Relaxed structures from a DFT study of these cases:
- H2 adsorbed on hydroxylated monoclinic ZrO2(-111), with 4.5 bridging OH per nm², carrying the product of O-H* + Ru(cymene)(chd) → O-Ru(cymene)(chd·H)*
- the reaction Ru(cymene)(chd·H)* + H2 → Ru(chd·H)(H2)* + cymene (with the co-reactant's H-H bond parted) on hydroxylated monoclinic ZrO2(-111), with 4.5 bridging OH per nm², carrying the product of O-H* + Ru(cymene)(chd) → O-Ru(cymene)(chd·H)*
- the reaction Ru(cymene)(chd·H)* + H2 → RuH(cymene)* + chd·H2 on hydroxylated monoclinic ZrO2(-111), with 4.5 bridging OH per nm², carrying the product of O-H* + Ru(cymene)(chd) → O-Ru(cymene)(chd·H)*
- the reaction Ru(cymene)(chd·H)* + H2 → RuH(cymene)(chd·H)* + H* (with that H on an atom that held the fragment) on hydroxylated monoclinic ZrO2(-111), with 4.5 bridging OH per nm², carrying the product of O-H* + Ru(cymene)(chd) → O-Ru(cymene)(chd·H)*

They can include metastable forms and reference structures, such as a clean host or a free molecule. Learned potentials proposed many of the starting structures, and made any amorphous part.

A slab (C16H34O78RuZr36), relaxed in r2SCAN+rVV10 with the first 45 atoms held:
165
Lattice="11.9703 0 0 -4.9808 11.1149 0 0 0 30" pbc="T T F"
H 0.136 2.003 6.001
H 6.455 5.707 6.001
H 0.808 9.414 6
H 7.439 2.71 6.131
H 1.79 6.416 6.131
H -3.862 10.115 6.135
O -0.314 2.757 6.399
O 6.005 6.461 6.4
O 0.357 10.167 6.4
O 7.946 3.331 6.665
O 2.297 7.037 6.664
O -3.355 10.739 6.665
O 10.665 0.424 7.316
O 5.014 4.129 7.315
O -0.636 7.834 7.316
O 4.15 0.677 7.63
O 8.146 0.699 7.563
Zr 9.684 2.355 7.648
O -1.501 4.382 7.631
O 2.496 4.404 7.561
Zr 4.033 6.059 7.648
O -3.154 8.109 7.562
O 4.819 8.087 7.63
Zr -1.617 9.764 7.648
Zr 3.741 2.632 8.046
Zr -1.91 6.337 8.046
Zr 4.411 10.042 8.046
Zr 6.226 0.108 8.101
Zr 0.575 3.813 8.1
Zr 6.894 7.518 8.101
O 1.75 2.014 8.175
O 8.07 5.719 8.178
O 2.42 9.424 8.178
Zr 0.501 0.4 8.405
Zr 6.821 4.106 8.405
Zr 1.17 7.811 8.405
O 5.89 2.14 8.743
O 0.24 5.845 8.743
O 6.559 9.55 8.743
O -0.659 2.231 9.026
O 5.661 5.936 9.027
O 0.01 9.641 9.027
O 8.57 3.07 9.241
O 2.919 6.775 9.241
O -2.731 10.48 9.24
O 3.788 3.011 10.008
O -1.847 6.731 9.977
O 4.451 10.408 9.988
O 6.68 0.192 10.319
O 1.032 3.862 10.318
O 7.342 7.594 10.291
O 0.254 0.329 10.541
O 6.564 4.011 10.54
O 0.917 7.729 10.537
Zr 6.219 9.436 10.844
Zr 5.538 2.038 10.864
Zr -0.078 5.726 10.852
O -1.397 4.172 11.049
O 4.245 0.469 11.054
Zr 6.057 6.023 11.113
O 4.918 7.872 11.097
Zr 0.41 9.733 11.128
Zr -0.272 2.332 11.173
Zr 8.625 3.55 11.252
Zr 2.954 7.213 11.291
Zr -2.689 10.962 11.278
O 9.725 1.736 11.384
O 4.104 5.421 11.421
O -1.54 9.157 11.435
Zr 8.424 0.167 11.591
Zr 2.764 3.875 11.645
Zr -2.867 7.586 11.555
O 1.794 1.865 11.942
O 8.132 5.581 11.857
O 2.471 9.247 11.91
O 1.647 5.674 12.04
O 7.296 1.993 12.129
O -4.002 9.404 12.051
O -1.08 6.661 12.43
O 5.243 10.411 12.414
O 4.555 2.918 12.497
O 6.123 6.436 13.12
O 0.502 10.263 13.141
O -0.239 2.741 13.203
O 8.976 3.648 13.398
O 3.255 7.3 13.522
O -2.387 11.029 13.481
O 8.096 0.021 13.701
O -3.153 7.483 13.651
O 2.463 3.756 13.792
Zr 7.858 5.474 14.009
Zr 1.51 1.769 14.083
Zr 2.223 9.161 14.055
Zr 7.78 2.085 14.344
O 6.592 3.897 14.368
Zr -1.085 7.007 14.377
O 0.895 7.623 14.401
O 6.378 8.842 14.393
Zr -3.596 9.423 14.393
Zr 5.24 10.652 14.372
Zr 4.578 3.294 14.452
O 0.293 0.138 14.609
O 0.027 5.167 14.648
Zr 5.083 7.24 14.602
Zr -0.555 10.99 14.642
Zr 2.035 5.765 14.661
O 5.842 1.502 14.795
O 9.817 1.501 14.813
Zr -1.363 3.571 14.765
O 4.236 5.292 14.962
O -1.505 9.098 15.008
O -2.371 5.513 15.104
O 3.33 1.682 15.15
O 3.994 9.124 15.163
O 6.812 6.438 15.677
O 0.351 2.629 15.773
O 1.059 10.031 15.756
O 8.7 3.166 16.053
H 7.332 7.191 16.055
H 0.755 9.253 16.241
H 0.085 1.865 16.298
O -3.846 8.783 16.346
H 8.262 3.945 16.415
O 2.085 6.091 16.527
H 0.159 7.282 16.761
H -3.011 8.708 16.817
H 4.769 8.029 17.017
H 5.454 3.416 17.131
H 5.138 5.545 17.053
H 0.331 4.657 17.172
H -1.835 5.86 17.237
H 3.673 3.313 17.336
C -0.327 7.339 17.747
H -1 8.204 17.742
C 4.641 3.096 17.797
H 4.735 2.015 17.908
C 4.784 6.032 17.949
C 4.56 7.441 17.904
H 3.635 9.949 17.924
C -1.096 6.048 18.017
C -0.125 4.876 18.139
H -0.664 3.973 18.451
Ru 2.6 6.463 18.502
C 0.733 7.541 18.814
C 3.854 9.63 18.944
H -1.637 6.164 18.964
C 4.044 8.149 18.999
C 4.764 3.793 19.15
H 6.921 4 19.1
C 4.476 5.269 19.075
C 0.932 5.19 19.176
H 0.877 8.561 19.165
H 4.763 10.14 19.276
H 3.037 9.948 19.592
H 4.02 3.353 19.825
C 6.156 3.571 19.753
H 1.259 4.363 19.803
C 0.934 6.488 19.758
H 6.363 2.504 19.86
C 3.681 7.379 20.137
C 3.848 5.963 20.156
H 6.248 4.041 20.734
H 1.195 6.671 20.795
H 3.51 5.404 21.023
H 3.208 7.873 20.979

A slab (C16H36O78RuZr36), relaxed in r2SCAN+rVV10 with the first 45 atoms held:
167
Lattice="11.9703 0 0 -4.9808 11.1149 0 0 0 30" pbc="T T F"
H 0.136 2.003 6.001
H 6.455 5.707 6.001
H 0.808 9.414 6
H 7.439 2.71 6.131
H 1.79 6.416 6.131
H -3.862 10.115 6.135
O -0.314 2.757 6.399
O 6.005 6.461 6.4
O 0.357 10.167 6.4
O 7.946 3.331 6.665
O 2.297 7.037 6.664
O -3.355 10.739 6.665
O 10.665 0.424 7.316
O 5.014 4.129 7.315
O -0.636 7.834 7.316
O 4.15 0.677 7.63
O 8.146 0.699 7.563
Zr 9.684 2.355 7.648
O -1.501 4.382 7.631
O 2.496 4.404 7.561
Zr 4.033 6.059 7.648
O -3.154 8.109 7.562
O 4.819 8.087 7.63
Zr -1.617 9.764 7.648
Zr 3.741 2.632 8.046
Zr -1.91 6.337 8.046
Zr 4.411 10.042 8.046
Zr 6.226 0.108 8.101
Zr 0.575 3.813 8.1
Zr 6.894 7.518 8.101
O 1.75 2.014 8.175
O 8.07 5.719 8.178
O 2.42 9.424 8.178
Zr 0.501 0.4 8.405
Zr 6.821 4.106 8.405
Zr 1.17 7.811 8.405
O 5.89 2.14 8.743
O 0.24 5.845 8.743
O 6.559 9.55 8.743
O -0.659 2.231 9.026
O 5.661 5.936 9.027
O 0.01 9.641 9.027
O 8.57 3.07 9.241
O 2.919 6.775 9.241
O -2.731 10.48 9.24
O 3.788 3.01 10.008
O -1.847 6.731 9.977
O 4.451 10.408 9.988
O 6.679 0.192 10.32
O 1.032 3.862 10.318
O 7.342 7.595 10.291
O 0.254 0.329 10.541
O 6.563 4.01 10.54
O 0.916 7.73 10.537
Zr 6.219 9.436 10.844
Zr 5.538 2.039 10.864
Zr -0.078 5.725 10.851
O -1.397 4.171 11.047
O 4.245 0.469 11.055
Zr 6.057 6.023 11.112
O 4.918 7.872 11.097
Zr 0.409 9.734 11.133
Zr -0.272 2.332 11.172
Zr 8.625 3.549 11.251
Zr 2.953 7.214 11.29
Zr -2.688 10.962 11.278
O 9.726 1.735 11.384
O 4.103 5.421 11.419
O -1.541 9.157 11.436
Zr 8.423 0.167 11.59
Zr 2.764 3.876 11.643
Zr -2.867 7.585 11.554
O 1.795 1.863 11.942
O 8.132 5.58 11.855
O 2.469 9.248 11.909
O 1.647 5.675 12.039
O 7.295 1.993 12.129
O -4.001 9.405 12.052
O -1.082 6.658 12.428
O 5.243 10.412 12.413
O 4.556 2.921 12.495
O 6.123 6.433 13.119
O -0.239 2.742 13.202
O 0.497 10.264 13.151
O 8.976 3.646 13.398
O 3.258 7.299 13.52
O -2.381 11.03 13.49
O -3.157 7.478 13.648
O 8.097 0.021 13.7
O 2.462 3.76 13.788
Zr 7.86 5.473 14.007
Zr 1.51 1.77 14.08
Zr 2.224 9.16 14.053
Zr 7.78 2.083 14.345
Zr 4.58 3.298 14.448
O 6.594 3.895 14.366
Zr -1.084 7.005 14.375
O 0.897 7.618 14.394
O 6.38 8.842 14.391
Zr -3.592 9.42 14.389
Zr 5.242 10.652 14.37
O 0.295 0.137 14.607
Zr 5.085 7.24 14.599
O 0.03 5.164 14.655
Zr 2.037 5.765 14.661
Zr -0.556 10.987 14.663
O 5.842 1.5 14.807
O 9.818 1.5 14.814
Zr -1.363 3.57 14.764
O 4.237 5.292 14.964
O -1.502 9.081 14.996
O 3.329 1.697 15.146
O -2.37 5.511 15.103
O 3.996 9.125 15.158
O 6.814 6.437 15.675
O 0.347 2.622 15.775
O 1.078 10.018 15.755
O 8.699 3.164 16.054
H 7.334 7.19 16.053
H 0.79 9.241 16.25
H 0.07 1.849 16.281
O -3.843 8.787 16.345
H 8.26 3.944 16.414
O 2.091 6.098 16.527
H 0.147 7.247 16.752
H -3.008 8.703 16.812
H 4.739 8.082 17.001
H 5.151 5.605 17.053
H 3.499 0.275 17.157
H 5.566 3.528 17.152
H 0.37 4.624 17.191
H -1.817 5.789 17.239
H 3.795 3.317 17.334
H -1.243 10.689 17.28
C -0.34 7.301 17.737
H -1.033 8.151 17.726
C 4.768 3.16 17.809
H 4.93 2.088 17.927
C 4.79 6.092 17.946
C 4.545 7.498 17.894
H 3.586 9.991 17.902
C -1.083 5.997 18.019
C -0.089 4.845 18.155
H -0.611 3.936 18.477
Ru 2.602 6.488 18.499
C 0.715 7.535 18.802
C 3.808 9.68 18.924
H -1.627 6.112 18.964
C 4.02 8.202 18.986
C 4.501 5.33 19.077
H 0.841 8.562 19.143
C 4.826 3.863 19.164
H 6.977 4.133 19.181
C 0.96 5.192 19.188
H 4.709 10.204 19.254
H 2.986 9.989 19.57
H 4.075 3.402 19.817
C 6.205 3.683 19.81
H 1.304 4.379 19.824
C 0.937 6.496 19.757
H 6.439 2.623 19.926
C 3.67 7.432 20.128
C 3.861 6.019 20.155
H 6.251 4.157 20.792
H 1.197 6.695 20.792
H 3.533 5.459 21.026
H 3.19 7.922 20.968

A slab (C16H36O78RuZr36), relaxed in r2SCAN+rVV10 with the first 45 atoms held:
167
Lattice="11.9703 0 0 -4.9808 11.1149 0 0 0 30" pbc="T T F"
H 0.136 2.003 6.001
H 6.455 5.707 6.001
H 0.808 9.414 6
H 7.439 2.71 6.131
H 1.79 6.416 6.131
H -3.862 10.115 6.135
O -0.314 2.757 6.399
O 6.005 6.461 6.4
O 0.357 10.167 6.4
O 7.946 3.331 6.665
O 2.297 7.037 6.664
O -3.355 10.739 6.665
O 10.665 0.424 7.316
O 5.014 4.129 7.315
O -0.636 7.834 7.316
O 4.15 0.677 7.63
O 8.146 0.699 7.563
Zr 9.684 2.355 7.648
O -1.501 4.382 7.631
O 2.496 4.404 7.561
Zr 4.033 6.059 7.648
O -3.154 8.109 7.562
O 4.819 8.087 7.63
Zr -1.617 9.764 7.648
Zr 3.741 2.632 8.046
Zr -1.91 6.337 8.046
Zr 4.411 10.042 8.046
Zr 6.226 0.108 8.101
Zr 0.575 3.813 8.1
Zr 6.894 7.518 8.101
O 1.75 2.014 8.175
O 8.07 5.719 8.178
O 2.42 9.424 8.178
Zr 0.501 0.4 8.405
Zr 6.821 4.106 8.405
Zr 1.17 7.811 8.405
O 5.89 2.14 8.743
O 0.24 5.845 8.743
O 6.559 9.55 8.743
O -0.659 2.231 9.026
O 5.661 5.936 9.027
O 0.01 9.641 9.027
O 8.57 3.07 9.241
O 2.919 6.775 9.241
O -2.731 10.48 9.24
O 3.79 3.016 10.006
O -1.85 6.735 9.978
O 4.454 10.408 9.988
O 6.679 0.191 10.319
O 1.031 3.864 10.316
O 7.345 7.595 10.292
O 0.254 0.327 10.542
O 6.564 4.012 10.54
O 0.915 7.731 10.537
Zr 6.223 9.433 10.841
Zr 5.538 2.038 10.864
Zr -0.082 5.729 10.853
O 4.243 0.47 11.047
O -1.398 4.171 11.045
Zr 6.057 6.025 11.111
O 4.918 7.87 11.086
Zr 0.407 9.737 11.134
Zr -0.27 2.333 11.171
Zr 8.627 3.545 11.248
Zr 2.954 7.215 11.289
Zr -2.689 10.963 11.279
O 9.729 1.729 11.388
O 4.109 5.422 11.427
O -1.543 9.16 11.439
Zr 8.422 0.164 11.587
Zr 2.765 3.878 11.639
Zr -2.867 7.588 11.564
O 1.797 1.867 11.936
O 8.132 5.578 11.854
O 2.468 9.247 11.906
O 1.648 5.677 12.034
O 7.297 1.992 12.123
O -4.005 9.404 12.059
O -1.088 6.662 12.43
O 5.241 10.382 12.417
O 4.555 2.916 12.494
O 6.14 6.469 13.12
O 0.507 10.284 13.147
O -0.236 2.745 13.198
O 8.983 3.642 13.392
O 3.267 7.299 13.518
O -2.374 11.044 13.49
O 8.102 0.027 13.695
O -3.171 7.48 13.667
O 2.471 3.767 13.783
Zr 7.873 5.464 13.996
Zr 2.22 9.16 14.048
Zr 1.519 1.775 14.076
Zr 7.781 2.082 14.341
O 6.592 3.899 14.335
Zr 4.583 3.303 14.447
Zr -1.083 7.008 14.383
O 0.909 7.61 14.4
Zr -3.558 9.436 14.405
Zr 5.248 10.658 14.365
O 6.398 8.848 14.517
O 0.293 0.148 14.565
O 0.029 5.152 14.633
Zr 5.086 7.24 14.597
Zr 2.03 5.756 14.663
Zr -0.549 10.994 14.668
O 5.849 1.509 14.816
O 9.821 1.498 14.824
Zr -1.357 3.568 14.759
O -1.471 9.068 14.922
O 4.244 5.305 14.975
O 3.34 1.706 15.14
O -2.37 5.508 15.096
O 3.989 9.13 15.146
O 6.818 6.394 15.699
O 0.359 2.624 15.765
O 1.081 10.017 15.753
O 8.681 3.166 16.044
H 7.384 7.083 16.088
H 0.102 1.865 16.299
H 0.782 9.247 16.254
H 8.231 3.938 16.407
O -3.636 9.102 16.43
O 2.04 6.026 16.539
H 0.014 6.949 16.682
H 7.477 9.249 16.839
H 4.465 8.189 16.965
H 5.017 5.732 17.069
H -1.671 10.46 17.085
H 5.455 3.65 17.163
H -1.857 5.404 17.239
H 0.425 4.418 17.298
H -1.261 11.068 17.254
H 3.694 3.428 17.402
H -1.281 7.835 17.541
C -0.519 7.054 17.641
C 4.681 3.284 17.851
C 4.345 7.622 17.883
H 3.251 10.054 17.855
H 4.855 2.215 17.982
C -1.154 5.715 18.01
C 4.658 6.23 17.959
C -0.073 4.663 18.238
Ru 2.477 6.519 18.504
H -0.522 3.735 18.611
C 0.493 7.453 18.702
H -1.722 5.85 18.939
C 3.464 9.769 18.886
C 3.781 8.31 18.971
H 0.529 8.508 18.969
H 6.92 4.354 19.103
C 4.406 5.467 19.101
C 4.782 4.011 19.191
H 4.309 10.365 19.244
C 0.918 5.169 19.26
H 2.6 10.02 19.502
C 0.78 6.507 19.729
C 6.195 3.884 19.773
H 6.472 2.834 19.886
H 4.077 3.538 19.886
H 1.307 4.436 19.964
C 3.489 7.543 20.131
C 3.748 6.143 20.177
H 6.273 4.369 20.748
H 1.006 6.8 20.75
H 2.986 8.02 20.966
H 3.448 5.579 21.055

A slab (C16H34O78RuZr36), relaxed in r2SCAN+rVV10 with the first 45 atoms held:
165
Lattice="11.9703 0 0 -4.9808 11.1149 0 0 0 30" pbc="T T F"
H 0.136 2.003 6.001
H 6.455 5.707 6.001
H 0.808 9.414 6
H 7.439 2.71 6.131
H 1.79 6.416 6.131
H -3.862 10.115 6.135
O -0.314 2.757 6.399
O 6.005 6.461 6.4
O 0.357 10.167 6.4
O 7.946 3.331 6.665
O 2.297 7.037 6.664
O -3.355 10.739 6.665
O 10.665 0.424 7.316
O 5.014 4.129 7.315
O -0.636 7.834 7.316
O 4.15 0.677 7.63
O 8.146 0.699 7.563
Zr 9.684 2.355 7.648
O -1.501 4.382 7.631
O 2.496 4.404 7.561
Zr 4.033 6.059 7.648
O -3.154 8.109 7.562
O 4.819 8.087 7.63
Zr -1.617 9.764 7.648
Zr 3.741 2.632 8.046
Zr -1.91 6.337 8.046
Zr 4.411 10.042 8.046
Zr 6.226 0.108 8.101
Zr 0.575 3.813 8.1
Zr 6.894 7.518 8.101
O 1.75 2.014 8.175
O 8.07 5.719 8.178
O 2.42 9.424 8.178
Zr 0.501 0.4 8.405
Zr 6.821 4.106 8.405
Zr 1.17 7.811 8.405
O 5.89 2.14 8.743
O 0.24 5.845 8.743
O 6.559 9.55 8.743
O -0.659 2.231 9.026
O 5.661 5.936 9.027
O 0.01 9.641 9.027
O 8.57 3.07 9.241
O 2.919 6.775 9.241
O -2.731 10.48 9.24
O 3.788 3.011 10.008
O -1.847 6.731 9.977
O 4.451 10.408 9.988
O 6.68 0.192 10.319
O 1.032 3.863 10.318
O 7.342 7.594 10.291
O 0.254 0.329 10.541
O 6.564 4.011 10.54
O 0.917 7.729 10.537
Zr 6.219 9.436 10.844
Zr 5.538 2.038 10.864
Zr -0.078 5.726 10.852
O -1.397 4.172 11.049
O 4.245 0.469 11.053
Zr 6.058 6.023 11.113
O 4.918 7.872 11.096
Zr 0.41 9.733 11.128
Zr -0.272 2.333 11.174
Zr 8.625 3.55 11.252
Zr 2.955 7.214 11.291
Zr -2.689 10.962 11.278
O 9.726 1.736 11.385
O 4.104 5.421 11.421
O -1.54 9.157 11.435
Zr 8.424 0.167 11.591
Zr 2.764 3.875 11.644
Zr -2.867 7.586 11.555
O 1.793 1.865 11.942
O 8.131 5.581 11.857
O 2.472 9.247 11.909
O 1.647 5.674 12.041
O 7.296 1.994 12.128
O -4.002 9.404 12.051
O -1.081 6.66 12.429
O 5.243 10.41 12.415
O 4.555 2.918 12.496
O 6.124 6.437 13.12
O 0.503 10.264 13.14
O -0.239 2.742 13.204
O 8.976 3.648 13.398
O 3.256 7.301 13.521
O -2.387 11.03 13.48
O 8.097 0.021 13.701
O -3.153 7.483 13.652
O 2.463 3.756 13.792
Zr 7.858 5.475 14.009
Zr 1.51 1.77 14.083
Zr 2.224 9.163 14.055
Zr 7.78 2.086 14.344
O 6.592 3.897 14.367
Zr -1.084 7.006 14.376
O 0.894 7.624 14.396
O 6.378 8.843 14.395
Zr -3.595 9.423 14.393
Zr 5.241 10.653 14.373
Zr 4.578 3.294 14.451
O 0.293 0.139 14.61
O 0.027 5.169 14.649
Zr 5.083 7.24 14.602
Zr -0.556 10.99 14.641
Zr 2.036 5.767 14.657
O 5.843 1.504 14.795
O 9.818 1.502 14.813
Zr -1.364 3.571 14.766
O 4.236 5.292 14.96
O -1.505 9.1 15.009
O 3.33 1.682 15.149
O -2.371 5.512 15.104
O 3.994 9.125 15.164
O 6.812 6.438 15.677
O 0.353 2.632 15.777
O 1.06 10.033 15.755
O 8.698 3.166 16.053
H 7.333 7.19 16.055
H 0.757 9.258 16.244
H 0.086 1.868 16.301
O -3.845 8.784 16.347
H 8.26 3.945 16.414
O 2.092 6.102 16.521
H 0.191 7.324 16.754
H -3.011 8.709 16.819
H 4.812 8.006 17.022
H 5.448 3.383 17.138
H 0.306 4.707 17.149
H 5.141 5.52 17.052
H -1.839 5.945 17.223
H 3.664 3.302 17.32
C -0.299 7.395 17.737
H -0.953 8.274 17.726
C 4.622 3.074 17.794
H 4.701 1.992 17.904
C 4.79 6.007 17.949
C 4.585 7.42 17.906
H 3.707 9.942 17.926
C -1.095 6.118 18.002
C -0.146 4.927 18.118
H -0.701 4.033 18.425
Ru 2.609 6.466 18.495
C 0.759 7.572 18.809
H -1.633 6.241 18.95
C 3.905 9.616 18.948
C 4.074 8.132 19
C 4.738 3.767 19.148
H 6.897 3.946 19.125
C 4.469 5.246 19.072
C 0.917 5.215 19.157
H 0.92 8.587 19.167
H 4.816 10.111 19.296
H 3.083 9.942 19.585
C 0.94 6.51 19.748
H 3.98 3.336 19.814
C 6.119 3.527 19.769
H 1.23 4.378 19.776
H 6.31 2.458 19.878
C 3.698 7.365 20.135
C 3.846 5.947 20.153
H 6.204 3.996 20.751
H 1.204 6.681 20.787
H 3.498 5.39 21.017
H 3.228 7.863 20.977

A slab (C6H22O78RuZr36), relaxed in r2SCAN+rVV10 with the first 45 atoms held:
143
Lattice="11.9703 0 0 -4.9808 11.1149 0 0 0 30" pbc="T T F"
H 0.136 2.003 6.001
H 6.455 5.707 6.001
H 0.808 9.414 6
H 7.439 2.71 6.131
H 1.79 6.416 6.131
H -3.862 10.115 6.135
O -0.314 2.757 6.399
O 6.005 6.461 6.4
O 0.357 10.167 6.4
O 7.946 3.331 6.665
O 2.297 7.037 6.664
O -3.355 10.739 6.665
O 10.665 0.424 7.316
O 5.014 4.129 7.315
O -0.636 7.834 7.316
O 4.15 0.677 7.63
O 8.146 0.699 7.563
Zr 9.684 2.355 7.648
O -1.501 4.382 7.631
O 2.496 4.404 7.561
Zr 4.033 6.059 7.648
O -3.154 8.109 7.562
O 4.819 8.087 7.63
Zr -1.617 9.764 7.648
Zr 3.741 2.632 8.046
Zr -1.91 6.337 8.046
Zr 4.411 10.042 8.046
Zr 6.226 0.108 8.101
Zr 0.575 3.813 8.1
Zr 6.894 7.518 8.101
O 1.75 2.014 8.175
O 8.07 5.719 8.178
O 2.42 9.424 8.178
Zr 0.501 0.4 8.405
Zr 6.821 4.106 8.405
Zr 1.17 7.811 8.405
O 5.89 2.14 8.743
O 0.24 5.845 8.743
O 6.559 9.55 8.743
O -0.659 2.231 9.026
O 5.661 5.936 9.027
O 0.01 9.641 9.027
O 8.57 3.07 9.241
O 2.919 6.775 9.241
O -2.731 10.48 9.24
O 3.794 2.997 10.002
O -1.833 6.753 9.971
O 4.453 10.427 9.988
O 6.677 0.201 10.317
O 1.038 3.89 10.328
O 7.346 7.597 10.294
O 0.251 0.334 10.538
O 6.558 4.007 10.545
O 0.912 7.723 10.539
Zr 6.221 9.451 10.844
Zr 5.552 2.026 10.861
Zr -0.092 5.738 10.852
O 4.239 0.464 11.043
O -1.406 4.168 10.992
O 4.929 7.88 11.035
Zr 6.047 6.029 11.14
Zr -0.287 2.341 11.17
Zr 0.413 9.73 11.152
Zr 8.622 3.554 11.253
Zr 2.973 7.276 11.263
Zr -2.688 10.961 11.279
O 9.732 1.742 11.413
O 4.088 5.429 11.411
Zr -2.882 7.577 11.547
O -1.532 9.144 11.481
Zr 8.414 0.153 11.61
Zr 2.779 3.863 11.601
O 1.773 1.862 11.936
O 8.116 5.587 11.851
O 2.464 9.287 11.889
O 7.297 1.988 12.14
O 1.664 5.697 12.096
O -4.004 9.413 12.052
O -1.183 6.534 12.418
O 5.237 10.402 12.424
O 4.55 2.908 12.486
O 0.529 10.365 13.141
O -0.221 2.85 13.203
O 6.096 6.402 13.16
O 8.973 3.669 13.396
O 3.41 7.401 13.383
O -2.392 11.054 13.491
O 8.112 0.01 13.73
O 2.452 3.78 13.72
O -3.164 7.499 13.653
O 0.811 7.661 13.827
Zr 7.861 5.488 14.01
Zr 1.501 1.801 14.077
Zr 2.206 9.118 14.122
Zr 7.773 2.103 14.344
Zr 2.054 5.854 14.288
Zr -1.085 7.064 14.339
Zr 4.566 3.326 14.431
O 6.575 3.918 14.354
O 6.353 8.86 14.405
Zr -3.608 9.44 14.384
Zr 5.235 10.686 14.386
O 0.281 0.175 14.579
Zr -0.552 11.026 14.623
Zr 5.067 7.264 14.697
O 5.827 1.554 14.82
O 9.832 1.552 14.792
Zr -1.357 3.611 14.774
O 0.15 5.305 14.799
O 4.073 5.305 14.984
O -1.494 9.103 14.977
O 3.316 1.739 15.137
O -2.315 5.523 15.091
O 4.001 9.212 15.321
O 6.85 6.421 15.677
O 2.321 7.363 15.745
O 1.065 10.064 15.691
O 0.345 2.68 15.786
O 8.696 3.196 16.036
H 7.35 7.162 16.089
H 0.091 1.921 16.324
O -3.826 8.853 16.344
H 8.246 3.957 16.423
H 1.031 9.523 16.489
H 0.327 7.53 16.766
H -2.982 8.797 16.802
H 5.03 7.553 16.893
Ru 3.514 7.963 17.167
H 3.949 6.496 17.292
H 1.889 5.411 17.52
C 0.129 7.7 17.839
H -0.886 8.096 17.926
H -0.417 5.627 18.12
C 1.112 8.696 18.384
C 1.697 5.829 18.511
H 0.839 9.744 18.458
C 0.263 6.36 18.563
C 2.725 6.91 18.85
C 2.261 8.264 19.003
H 1.804 5.001 19.217
H 3.502 6.602 19.546
H -0.036 6.501 19.606
H 2.862 8.975 19.571

A molecule (C10H14), relaxed in r2SCAN+rVV10:
24
C10H14
C 0.518 -1.052 2.582
C 0.32 -1.61 1.167
C 1.54 -2.419 0.74
C -0.039 -0.491 0.214
C 0.899 0.143 -0.595
C 0.535 1.201 -1.422
C -0.778 1.661 -1.471
C -1.173 2.81 -2.351
C -1.72 1.021 -0.664
C -1.357 -0.031 0.161
H 1.361 -0.357 2.597
H 0.725 -1.856 3.292
H -0.366 -0.511 2.921
H -0.54 -2.29 1.197
H 2.454 -1.824 0.803
H 1.669 -3.279 1.399
H 1.443 -2.784 -0.284
H 1.931 -0.189 -0.593
H 1.287 1.673 -2.045
H -2.067 2.576 -2.932
H -0.375 3.072 -3.046
H -1.401 3.699 -1.757
H -2.754 1.351 -0.69
H -2.11 -0.514 0.775
